PBEsol ΔSCF on r2SCAN+rVV10 geometries gives a Ni atom (in C10H9Ni; bonded to 4 C, and to 4 Mo of the surface) of reacted NiCp2 (split into C10H9Ni (on Mo) and H (on Mo)) on uncovered (110) face of molybdenum (coverage 0.89 × 10¹⁴ cm⁻²) (remark: not checked against measurements; other products may be lower; less sure for a transition metal in a compound) a XPS chemical shift of Ni 2p3/2 vs. Ni bonded to 4 C in Ni(CO)$_{4}$(g) (adsorbate-free surface work function added) of -3.83 eV.
rev-vdW-DF2 predicts that the band of the Si-O stretch of OH bonded to Si (one mode per cell) at the reacting site after the step O-MoCl4* + H2S → O-MoCl3(SH)* + HCl (earlier: MoCl5 binds at O-H and loses Cl as HCl) on hydroxylated (101) face of α-cristobalite SiO$_{2}$ with 4.9 OH nm⁻² present as single silanols (cell area 1.6 nm²) (remark: such values missed their lab check in r2SCAN+rVV10; the product may have lower forms) has a harmonic wavenumber of 877 cm⁻¹.
rev-vdW-DF2 gives the band of the Ir-O stretch of O bonded to Ir and Mo (mixed with the Mo-Cl stretch of Cl bonded to Ir and Mo; one mode per cell) at the reacting site after the step MoO2Cl2 → MoOCl2* + O* on bare Ir(111) (1.0 nm² cell) (remark: the product may have lower forms) an average length of the bonds undergoing the stretching vibration of 2.181 angstrom.
r2SCAN+rVV10 gives the band of the Si-N stretch of NH2 bonded to Si (3 modes per cell) at the reacting site before the step N-H* + RuCp2 → N-Ru(C5H5)* + CpH on β-Si$_{3}$N$_{4}$(0001) surface terminated with 6.0 NH$_{2}$ and 6.0 NH per nm² (cell area 1.5 nm²) (remark: such values missed their lab check in r2SCAN+rVV10) an intensity-weighted mean harmonic frequency of 836 cm⁻¹ and a harmonic wavenumber ν̃ of the deuterated analogue (D instead of H) of 794 cm⁻¹.
r2SCAN+rVV10 gives monolayer Ga$_{2}$Se$_{3}$ in the α-In$_{2}$Se$_{3}$ structure (at -1% biaxial strain, in a form with both metals fourfold, on the polar form's lattice) (remark: not checked against measurements) an energy measured from that of the polar configuration of 53.34 meV per 5-atom cell.
r2SCAN+rVV10//rev-vdW-DF2 gives the overall reaction ZrBr$_{4}$ (g) + 2SiHCl$_{3}$ (g) + 4H$_{2}$ (g) → ZrSi$_{2}$ (s) + 4HBr (g) + 6HCl (g) (remark: this method missed its lab check, putting depositions too far uphill) a reaction energy (electronic) of 8.56 eV, a Gibbs free energy of reaction at 200 °C and 1 bar partial pressure of each gas of 6.53 eV, a Gibbs free energy of reaction at 300 °C and 1 bar partial pressure of each gas of 6.12 eV and a Gibbs free energy of reaction at 400 °C and 1 bar partial pressure of each gas of 5.72 eV.
r2SCAN on HSE06 geometries gives a copper-for-yttrium substitution (Cu$_{\mathrm{Y}}$) in cubic Y$_{2}$O$_{3}$ (charge 0, spin 1, on the Y site with 6 O at a mean 2.28 Å, about S6 symmetry, nucleus: O with 1 Cu at 2.13 Å and 3 Y at 2.28 to 2.32 Å, 2.13 Å from the atom with the most spin, mean of 6 alike) (remark: in a test radical the isotropic part was over 25% off the all-electron value) a Fermi contact hyperfine coupling a$_{iso}$ of ¹⁷O of -25.0 MHz and an axial component of the ¹⁷O hyperfine tensor, (A∥ − A$_{iso}$)/2 of -13.6 MHz.
RPBE//r2SCAN+rVV10 gives the reaction H(surface) + 1/2 Br2(g) → Br(surface) + 1/2 H2(g) on germanium (100)-(2×1) with a single hydrogen on each dimer atom, after 6.3 H per nm² are replaced by bromine (1.28 nm² surface cell) (remark: r2SCAN+rVV10 missed its lab check on metals) a mean ΔE$_{rxn}$ from zero up to this coverage of -1.04 eV.